We ran PET-OMat-S (machine-learned potential) on AgInSn in Ima2, orthorhombic and found that its heat of formation is -0.03 eV per atom.